Computed values

Within DFT (r2SCAN), Ir$_{2}$RuSi$_{2}$ (P$\bar{3}$m1, no. 164) is found to have a lowest Γ-point phonon frequency excluding acoustic modes (imaginary reported as negative) of 125.5 cm^-1.